First-principles data

Within DFT-LDA, a sheet of PtSeTe (P3m1) (1 layer) (remark: doubtful: it includes the strain energy of another functional's geometry) is found to have a ΔE_f of -0.22 eV atom⁻¹.
Within r²SCAN, neutral antisite Cr on the Ti sublattice (site 2 of 2) in tetragonal Ti3CrN4 (P4/mmm) (32-atom cell) is found to have a N(E) within ~0.4 eV of E_F of 0.408 states/eV per atom, a DOS spin polarization near E_F of -5.50 %, a total magnetic moment per cell of 1.55 μB and a max. atomic spin moment m_s of 2.693 μB.